Simulation summary

| compound | symmetry | case | method | remark | result |
|---|---|---|---|---|---|
| diamond cubic Si | Fd-3m | B on Si's site next to interstitial C, net spin 0 μB at charge +1 and 1 μB at charge 0 | HISS | from an extrapolated curve; such values missed their lab check | relaxation energy (charge 0, from the geometry of charge +1) 1.89 eV |
| low quartz (SiO2) | - | complex formed by Ga replacing Si and As replacing Si, charge -1, spin 1/2, about C1 symmetry, nucleus: O with 1 Si at 1.62 Å and 1 As at 1.88 Å, 1.88 Å from the atom with the most spin | PBEsol on HSE06 geometries | this charge is never the stable one; the sign means little, as η is near 1 | quadrupole coupling eQVzz/h of ¹⁷O 4.90 MHz |
| wurtzite Al0.67Sc0.33N with Ca on 8.33% of the cation sites and Ti on 8.33% of the cation sites | - | stress-free, one quasi-random Al24Sc16Ti4Ca4N48 cell | PBEsol | the same calculation in r2SCAN+rVV10 missed its lab check; functionals disagree widely | electromechanical coupling kt² 36.0 % |
| sapphire (Al2O3) | - | complex formed by Si replacing Al and Si replacing Al, charge -1, spin 1/2, about C3 symmetry, nucleus: Si with 3 O at 1.79 Å and 1 Si at 2.15 Å, part of the defect and with the most spin | PBEsol on HSE06 geometries | this charge is never the stable one | net spin on the atom (in its Voronoi cell) 0.478 electrons |
| In-Zn-O in the amorphous phase (In:Zn at. ratio 1:1) | - | Zn atom (bonded to 4 O; 3.58 Å from the defect) at an O vacancy holding one H (charge +1; as H on metal; the missing O was bonded to 1 In and 2 Zn; nearest metals Zn at 1.7 Å, Zn at 1.9 Å, In at 2.2 Å, Zn at 3.3 Å and Zn at 3.5 Å) | r2SCAN | such values missed their lab check; a learned potential made the glass | quadrupole coupling C_Q of ⁶⁷Zn 23.1 MHz; field-gradient asymmetry η 0.88 |
| Ga-Zn-O in the amorphous phase (Ga:Zn at. ratio 5:1) | - | Ga atom (bonded to 4 O; 3.95 Å from the defect) at an O vacancy holding one H (charge +1; as H on metal; the missing O was bonded to 3 Ga; nearest metals Ga at 1.6 Å, Ga at 1.9 Å, Ga at 2.3 Å, Ga at 3.2 Å and Ga at 3.6 Å) | r2SCAN | not checked against measurements; a learned potential made the glass; includes a lasting rearrangement of the glass; without the cell's charged background, about 0.2 eV higher per unit of positive charge; with the core hole its sign may differ | initial-state Ga 1s binding-energy shift (relative to its element's mean in the defect-free film) -0.18 eV; initial-state Ga 1s binding-energy shift (relative to the same atom without the defect) -0.27 eV |
| fluorinated monoclinic HfO2(-111) surface at a F coverage of 18.3 nm⁻² | - | reaction Hf* + 4 F* + 3 HCOOH(g) → Hf vacancy + HfF(HCOO)3(g) + 3 HF(g) at a top Hf atom (originally bonded to 6 F; already out on the surface, 6.3 Å from its lattice site), in a rebuilt form of the surface, 1.31 nm² cell | r²SCAN+rVV10 | this method missed its lab check on which materials etch; the surface has many rebuilt forms, and lower ones may exist; the surface is metastable, as it has a lower form | overall reaction energy per atom removed 2.97 eV |
| slab of Pca2_1 Hf0.5Zr0.5O2(111) in contact on both sides with the (111) surface of short-circuited iridium electrodes | - | 6 cation planes thick, ordered alloy, fcc Ir strained to fit the film, abrupt single-domain model, polarization counted from cubic fluorite, with 1/2 F added for each outermost cation at its top interface, polarized toward the top interface, at the interface that the polarization points away from | r²SCAN+rVV10 | not checked against measurements | distance from the film's outermost cations to the electrode's first plane 2.96 Å; buckling of the electrode's first plane 0.14 Å; Bader charge of the nearer half of the electrode 0.79 e/nm²; mean Bader charge of the film's outermost O -1.21 e; greatest height of the film's O beyond its outermost cations 1.03 Å |
| amorphous 1:3:6 indium-gallium-zinc oxide | - | Zn atom (bonded to 4 O; 3.30 Å from the defect) at an O vacancy (charge +2; the missing O was bonded to 1 Ga and 3 Zn; nearest metals Zn at 1.7 Å, Ga at 2.3 Å, Ga at 2.6 Å, Zn at 2.8 Å and Zn at 2.8 Å) | r2SCAN | not checked against measurements; a learned potential made the glass; includes a lasting rearrangement of the glass; without the cell's charged background, about 0.2 eV higher per unit of positive charge; with the core hole its sign may differ | initial-state Zn 1s binding-energy shift (relative to its element's mean in the defect-free film) -0.10 eV; initial-state Zn 1s binding-energy shift (relative to the same atom without the defect) 0.16 eV |
| diamond-cubic Ge | - | S at a substitutional site, charge +2, no free-carrier scattering | PBEsol (partly with r²SCAN force constants) + T-matrix and Boltzmann transport | the same calculation in r2SCAN missed its lab check on dopants that give free carriers; from a small supercell, whose images affect the defect strongly; the host's gap nearly or wholly closes in this functional; the force constants are rough; sensitive to a small gap between the defect's levels | threshold defect concentration (lowering the lattice thermal conductivity at 300 K by 10%) 3.8e+19 cm⁻³; threshold defect concentration (lowering the lattice thermal conductivity at 300 K by 50%) 5.8e+20 cm⁻³ |
| WO3 | P21/c | interstitial Ni | r²SCAN with HSE06 band edges | a lower state may be missing | zero phonon line (electron capture at charge +3) 1.61 eV |
| wurtzite GaN | P6_3mc | complex formed by Zn replacing Ga and Ca replacing Ga, charge -1, spin 1/2, about Cs symmetry, nucleus: N with 4 Ga at 1.93 to 1.96 Å, 2.9 Å from the atom with the most spin, mean of 2 alike | DD-PBE0 on HSE06 geometries | - | isotropic ¹⁴N hyperfine coupling a 3.11 MHz; axial ¹⁴N hyperfine coupling b (A∥ = a + 2b) 2.49 MHz; quadrupole coupling eQVzz/h of ¹⁴N 0.23 MHz; net spin on the atom (in its Voronoi cell) 0.043 electrons |
| HfO2(-111) (monoclinic, hydroxylated, 2.3 terminal OH + 2.3 bridging OH + 2.3 H2O per nm²) | - | surface Hf atom (bonded to 6 O, and to Cl of the adsorbate; 1.9 Å below the adsorbate-free surface's top heavy atom; one of 2 alike) beside reacted SiCl4 (split into Cl3Si (on Hf and O) and Cl (with no bond to the surface)), coverage 0.76 per nm² | HSE06 ΔSCF on r²SCAN+rVV10 geometries | its lab check passed, but had no case like this; its calibration, in a metal, may not carry over; other products may be lower; less sure for a transition metal in a compound | core-level Hf 4f7/2 binding energy (from the vacuum level of the adsorbate-free surface, calibrated to one measured line) 21.11 eV |
| the aqueous cleavage of the Ge-N bond of GeF3-NHGe(OH)3 (a cluster model of the oxidised surface of a nitride of Ge) by HF2⁻ | - | 3 further explicit waters, etchant at 1 mol/L, associative path | B3LYP-D4/C-PCM | this method missed its lab check | Gibbs energy rise at 25 °C (between the two points that set ωB97M-V's barrier) 51.9 kJ/mol |
| initially bare anatase TiO2(001) surface at an adsorbed HBr coverage of 7.0 nm⁻² | - | 1.28 nm² cell | r²SCAN+rVV10 | a rebuilt layer, which a real surface needn't reach; the starting surface has a lower form | number of broken back bonds in the cell 3 |
| beta-Ga2O3 | C2/m | Zn on Ga's site next to Zr on Ga's site, charge +1, spin 1/2, on the Ga site with 4 O at a mean 1.84 Å and the Ga site with 6 O at a mean 2.00 Å, about C1 symmetry, nucleus: Zr with 6 O at 1.97 to 2.21 Å, part of the defect, 4.67 Å from the atom with the most spin | r²SCAN on HSE06 geometries | the isotropic part lacks core polarization; in a test radical the isotropic part was over 25% off the all-electron value | axial ⁹¹Zr hyperfine coupling b (A∥ = a + 2b) -0.15 MHz |
| H adatom on I-precovered, Al-terminated RuAl(100) (5.6 I/nm²) | - | 1.07 nm² cell | r²SCAN+rVV10//rev-vdW-DF2 | the same calculation in rev-vdW-DF2 missed its lab check on clean surfaces | formation energy (against H2(g)) -0.33 eV; change in adsorption energy from the clean surface (positive if weaker) -0.23 eV |
| a Si dangling bond (backed by three Si) near the interface of HfSiO4 on Si(001) | - | 0.6 Å into the Si from interface 1, the upper (001) face of Si against HfSiO4, total charge 0, reaction: Si-H + HCl → Si-Cl + H2 | r2SCAN | one path at one site in one model; only H's modes are counted; not checked against measurements | zero-point correction to the forward barrier (with hydrogen) -0.050 eV; zero-point correction to the forward barrier (with deuterium) -0.035 eV; zero-point correction to the reverse barrier (with hydrogen) 0.009 eV; zero-point correction to the reverse barrier (with deuterium) 0.006 eV; zero-point correction to the reaction energy (with hydrogen) -0.058 eV; zero-point correction to the reaction energy (with deuterium) -0.041 eV |
| bare W(110) | - | ordered monolayer of the phosphonic acid C6H7O3P (R-PO(OH)2 → RPO3H* + ½ H2, R = phenyl) | r²SCAN+rVV10 on rev-vdW-DF2 geometries | this kind of calculation missed its lab check; at one density or more, a ring has leant over, and binds through its carbons; at one density or more, a proton has passed between the heads, so the equation gives their average form | packing density with the lowest energy per molecule (out of 3.54, 4.04 and 4.72) 4.04 molecules/nm² |
| InP(001)-(2×4) with mixed dimers and no other adsorbates | - | reaction AsH2C(CH3)3(g) + Cl* → AsHC(CH3)3* + HCl(g) (exchange with a surface group; the molecule's H atom bonds to the surface group's Cl atom, and the rest of the molecule stays on the surface) at a surface In atom, a neighbouring P bears H, 2.77 nm² cell | r²SCAN+rVV10 | not checked against measurements; a higher saddle may lie on the way; the barrier may be largely the molecule's release from another site | activation barrier (from the adsorbed state) 1.80 eV; transition-state energy (relative to the separated reactants) 0.86 eV; reverse barrier (from the adsorbed products) 0.08 eV; overall barrier (largest rise from any state to a later one, desorption included) 1.95 eV |
| dissociation of HCN* into CH* and N* on the Si-terminated TaSi2(10-12) surface precovered with 7.9 Si atoms/nm² | - | 1.53 nm² cell | optB88-vdW//rev-vdW-DF2 | the same calculation in rev-vdW-DF2 missed its lab check on clean surfaces' barriers; the surface itself rearranges | reverse activation barrier from the separately adsorbed products 2.13 eV |
| rutile SnO2(110), hydroxylated with 4.7 terminal OH/nm² and 4.7 bridging OH/nm² | - | reaction O-H* + O-Sn(OMe)3* → (O)2Sn(OMe)2* + MeOH (later ligand exchange; following O-H* + Sn(OMe)4 → O-Sn(OMe)3* + MeOH; the grafted Sn is bonded to one O and one OH of the surface), 1.29 nm² cell | r²SCAN+rVV10 | sensitive to the slab's thickness; the starting surface has a lower form | Bader charge of the reacting H atom at the transition state 0.62 e; Bader charge of the reacting Sn atom at the transition state 2.50 e |
| Ga-Zn-O in the amorphous phase (Ga:Zn at. ratio 1:2) | - | Zn atom (bonded to 4 O at 1.90 to 2.17 Å), defect-free, quenched sample 5 | LAK on r²SCAN geometries | such values missed their lab check; a learned potential made the glass | quadrupole coupling C_Q of ⁶⁷Zn -28.5 MHz |
| BiSbTe3 | P2/m | Si interstitial defect, an ordered alloy | DD-RSH-CAM | a lower state may be missing; a further charge may be stable; a charge may not be stable; this method missed its lab check | highest stable charge 4 e |